Calculated properties

r2SCAN predicts that Y2Ir5GaB2 (P4/mbm) has an Ir–B nearest-neighbor distance of 2.24 Å, an Ir–Ga nearest-neighbor distance of 2.70 Å and an Y–B nearest-neighbor distance of 2.72 Å. r²SCAN+rVV10 gives BaPbI (R-3m) a dNN(Pb–Pb) of 3.12 Å and a Ba–I nearest-neighbor distance of 3.41 Å. r2SCAN gives Y6InAl5 (Immm) an Y–Al nearest-neighbor distance of 3.12 Å and an Y–In nearest-neighbor distance of 3.17 Å. r2SCAN predicts that alpha-Al2S3 (P6_1) has an Al–S nearest-neighbor distance of 2.23 Å.